* amorphous In-Zn-O with In:Zn = 5:1, In atom (bonded to 5 O; 3.72 Å from the defect) at an O vacancy (charge +2; the missing O was bonded to 3 In; nearest metals In at 1.9 Å, In at 2.1 Å, In at 3.0 Å, In at 3.6 Å and In at 3.7 Å): r2SCAN (remark: such values missed their lab check, which had only other elements; a learned potential made the glass; includes a lasting rearrangement of the glass) quadrupole coupling constant C_Q of ¹¹⁵In 144 MHz, η<sub>Q</sub> 0.80
* amorphous In-Ga-O with In:Ga = 3:1, In atom (bonded to 6 O and 1 H; to 6 O without the defect; 2.14 Å from the defect) at an O vacancy holding one H (charge +1; as H on metal; the missing O was bonded to 3 In and 1 Ga; nearest metals In at 2.1 Å, Ga at 2.2 Å, In at 2.2 Å, In at 2.5 Å and In at 3.4 Å): HSE06 on r²SCAN geometries (remark: such values missed their lab check, which had only other elements; a learned potential made the glass) quadrupole coupling constant C_Q of ¹¹⁵In 129 MHz
* amorphous In-Ga-O with In:Ga = 2:1, In atom (bonded to 6 O; 2.58 Å from the defect) at an O vacancy (charge +2; the missing O was bonded to 3 In and 1 Ga; nearest metals Ga at 1.8 Å, In at 2.1 Å, In at 2.1 Å, In at 2.6 Å and Ga at 3.8 Å): LAK on r²SCAN geometries (remark: such values missed their lab check, which had only other elements; a learned potential made the glass; includes a lasting rearrangement of the glass) quadrupole coupling constant C_Q of ¹¹⁵In -73 MHz
* amorphous In-Zn-O with In:Zn = 1:1, In atom (bonded to 4 O; to 5 O without the defect; 2.94 Å from the defect) at interstitial H (charge -1; as H on metal; nearest metals In at 1.8 Å, In at 2.7 Å, Zn at 2.9 Å, In at 2.9 Å and Zn at 3.5 Å): r2SCAN (remark: such values missed their lab check, which had only other elements; a learned potential made the glass; the structure isn't a minimum in HSE06; usually not the lowest form at this charge) quadrupole coupling constant C_Q of ¹¹⁵In -192 MHz, η<sub>Q</sub> 0.66
* amorphous In-Zn-O with In:Zn = 2:1, In atom (neighbours O at 2.06, 2.12, 2.20 and 2.21 Å; H at 1.79 Å; nearest metal Zn at 3.25 Å; 1.79 Å from the defect) at an O vacancy holding one H (charge +1; as H on metal; the missing O was bonded to 4 In; nearest metals In at 2.1 Å, In at 2.2 Å, In at 2.4 Å, In at 2.8 Å and Zn at 3.7 Å): LAK on r²SCAN geometries (remark: such values missed their lab check, which had only other elements; a learned potential made the glass; the structure isn't a minimum in HSE06) quadrupole coupling constant C_Q of ¹¹⁵In -232 MHz, η<sub>Q</sub> 0.13
* amorphous 2:1:3 indium-gallium-zinc oxide, In atom (bonded to 6 O; 2.65 Å from the defect) at interstitial H (charge +1; as a hydroxyl; nearest metals In at 2.5 Å, In at 2.7 Å, In at 2.8 Å, Zn at 2.9 Å and Zn at 3.1 Å): HSE06 on r²SCAN geometries (remark: such values missed their lab check, which had only other elements; a learned potential made the glass) quadrupole coupling constant C_Q of ¹¹⁵In 359 MHz
* amorphous In-Ga-O with In:Ga = 1:5, In atom (bonded to 5 O; 3.29 Å from the defect) at interstitial H (charge -1; as H on metal; nearest metals Ga at 1.7 Å, Ga at 1.8 Å, Ga at 2.7 Å, Ga at 3.2 Å and Ga at 3.2 Å): r2SCAN (remark: such values missed their lab check, which had only other elements; a learned potential made the glass; usually not the lowest form at this charge) quadrupole coupling constant C_Q of ¹¹⁵In -174 MHz, η<sub>Q</sub> 0.67
* amorphous 3:1:1 indium-gallium-zinc oxide, In atom (bonded to 4 O at 2.05 to 2.10 Å), defect-free, melt-quenched sample 5: r2SCAN (remark: such values missed their lab check, which had only other elements; a learned potential made the glass) quadrupole coupling constant C_Q of ¹¹⁵In 228 MHz, η<sub>Q</sub> 0.52
* amorphous In-Ga-Zn oxide (In:Ga:Zn = 3:1:2), In atom (neighbours O at 2.08, 2.17, 2.18, 2.24 and 2.26 Å; H at 1.96 Å; nearest metal In at 3.16 Å; 1.96 Å from the defect) at an O vacancy holding two H (charge +2; as one H on metal and a hydroxyl; the missing O was bonded to 4 In; nearest metals In at 2.1 Å, In at 2.3 Å, In at 2.3 Å, In at 2.6 Å and Ga at 3.5 Å): HSE06 on r²SCAN geometries (remark: such values missed their lab check, which had only other elements; a learned potential made the glass) quadrupole coupling constant C_Q of ¹¹⁵In 222 MHz, η<sub>Q</sub> 0.39
* amorphous In-Ga-Zn oxide (In:Ga:Zn = 3:2:1), In atom (bonded to 6 O at 2.08 to 2.47 Å), defect-free, quenched sample 7: r2SCAN (remark: such values missed their lab check, which had only other elements; a learned potential made the glass) quadrupole coupling constant C_Q of ¹¹⁵In 229 MHz, η<sub>Q</sub> 0.51
* amorphous 5:1:3 indium-gallium-zinc oxide, In atom (bonded to 5 O; 2.56 Å from the defect) at interstitial H (charge +1; as a hydroxyl; nearest metals In at 2.5 Å, In at 2.6 Å, Zn at 2.6 Å, In at 2.7 Å and Zn at 2.7 Å): HSE06 on r²SCAN geometries (remark: such values missed their lab check, which had only other elements; a learned potential made the glass) quadrupole coupling constant C_Q of ¹¹⁵In 255 MHz
* amorphous In-Zn oxide (In:Zn = 1:3), In atom (neighbours O at 2.08, 2.13, 2.18 and 2.29 Å; H at 1.81 Å; nearest metal In at 3.09 Å; 1.81 Å from the defect) at an O vacancy holding one H (charge +1; as H on metal; the missing O was bonded to 3 In and 1 Zn; nearest metals In at 2.0 Å, In at 2.3 Å, Zn at 2.6 Å, In at 2.7 Å and In at 3.6 Å): LAK on r²SCAN geometries (remark: such values missed their lab check, which had only other elements; a learned potential made the glass; the sign means little, as η is near 1) quadrupole coupling constant C_Q of ¹¹⁵In -195 MHz, η<sub>Q</sub> 0.87
* amorphous 4:1:1 indium-gallium-zinc oxide, In atom (bonded to 5 O; to 6 O without the defect; 3.63 Å from the defect) at an O vacancy holding one H (charge +1; as H on metal; the missing O was bonded to 3 In; nearest metals In at 2.1 Å, In at 2.2 Å, In at 2.2 Å, In at 3.0 Å and In at 3.5 Å): r2SCAN (remark: such values missed their lab check, which had only other elements; a learned potential made the glass; the sign means little, as η is near 1) quadrupole coupling constant C_Q of ¹¹⁵In -222 MHz, η<sub>Q</sub> 0.90
* amorphous 2:3:1 indium-gallium-zinc oxide, In atom (neighbours O at 2.09, 2.11, 2.13, 2.19 and 2.19 Å; nearest metal Zn at 3.38 Å; 2.41 Å from the defect) at an O vacancy (charge +2; the missing O was bonded to 4 In; nearest metals In at 2.2 Å, In at 2.4 Å, In at 2.6 Å, Ga at 2.7 Å and In at 2.8 Å): HSE06 on r²SCAN geometries (remark: such values missed their lab check, which had only other elements; a learned potential made the glass) quadrupole coupling constant C_Q of ¹¹⁵In 268 MHz, η<sub>Q</sub> 0.67
* amorphous 1:1:2 indium-gallium-zinc oxide, In atom (bonded to 5 O at 2.04 to 2.25 Å), defect-free, melt-quenched sample 8: r2SCAN (remark: such values missed their lab check, which had only other elements; a learned potential made the glass) quadrupole coupling constant C_Q of ¹¹⁵In 146 MHz, η<sub>Q</sub> 0.33
* amorphous 2:1:2 indium-gallium-zinc oxide, In atom (bonded to 4 O and 1 H; to 5 O without the defect; 2.13 Å from the defect) at an O vacancy holding one H (charge +1; as H on metal; the missing O was bonded to 2 In and 1 Zn; nearest metals In at 2.0 Å, Zn at 2.1 Å, In at 2.1 Å, Zn at 2.9 Å and Ga at 3.6 Å): LAK on r²SCAN geometries (remark: such values missed their lab check, which had only other elements; a learned potential made the glass; the sign means little, as η is near 1) quadrupole coupling constant C_Q of ¹¹⁵In 219 MHz